Relaxed structures from a DFT study of the reaction Si2H6* → SiH3SiH2* + H* on Mo(321) precovered with 6.3 I per nm²

They can include metastable forms and reference structures, such as a clean host or a free molecule. Learned potentials proposed many of the starting structures, and made any amorphous part.

A slab (I7Mo66), relaxed in rev-vdW-DF2 with the first 30 atoms held:
73
Lattice="9.9571 0 0 -1.9914 11.1768 0 0 0 25" pbc="T T F"
Mo 0 0 6
Mo 7.966 1.863 6
Mo 5.974 3.726 6
Mo 3.983 5.588 6
Mo 1.991 7.451 6
Mo 0 9.314 6
Mo 2.987 0.532 6.841
Mo 0.996 2.395 6.841
Mo 8.961 4.258 6.841
Mo 6.97 6.121 6.841
Mo 4.978 7.983 6.841
Mo 2.987 9.846 6.841
Mo 5.974 1.065 7.683
Mo 3.983 2.927 7.683
Mo 1.991 4.79 7.683
Mo 0 6.653 7.683
Mo 7.966 8.516 7.683
Mo 5.974 10.379 7.683
Mo 8.961 1.597 8.525
Mo 6.97 3.46 8.525
Mo 4.978 5.322 8.525
Mo 2.987 7.185 8.525
Mo 0.996 9.048 8.525
Mo -0.996 10.911 8.525
Mo 3.983 0.266 9.366
Mo 1.991 2.129 9.366
Mo 0 3.992 9.366
Mo 7.966 5.854 9.366
Mo 5.974 7.717 9.366
Mo 3.983 9.58 9.366
Mo 6.994 0.795 10.195
Mo 5.007 2.665 10.21
Mo 3.005 4.519 10.225
Mo 1.014 6.387 10.226
Mo -0.986 8.248 10.199
Mo 6.989 10.114 10.235
Mo 0.042 1.323 11.043
Mo 6.001 5.045 11.021
Mo 8.019 3.178 11.063
Mo 4.029 6.899 11.063
Mo 2.023 8.767 11.069
Mo 0.044 10.605 11.077
Mo 3.017 1.835 11.88
Mo 1.033 3.726 11.915
Mo -0.988 5.578 11.877
Mo 6.983 7.443 11.914
Mo 4.997 9.337 11.884
Mo 3.004 11.164 11.883
Mo 6.035 2.395 12.675
Mo -0.039 7.922 12.74
Mo 7.967 9.798 12.74
Mo 7.998 0.495 12.766
Mo 3.993 4.214 12.777
Mo 2.027 6.062 12.765
Mo 1.03 1.077 13.444
Mo 8.986 2.969 13.495
Mo 6.972 4.809 13.482
Mo 4.993 6.688 13.456
Mo 3.007 8.523 13.455
Mo 0.995 10.38 13.574
Mo 4.087 1.565 14.207
Mo 2.036 3.434 14.309
Mo 7.912 7.185 14.346
Mo 3.957 11.03 14.324
Mo 0.004 5.247 14.375
Mo 5.897 8.971 14.359
I 1.014 8.085 15.37
I 8.12 1.297 15.588
I 2.187 0.71 16.077
I 7.613 5.087 16.214
I 7.681 8.909 16.554
I 1.54 4.615 16.741
I 4.088 9.494 16.658
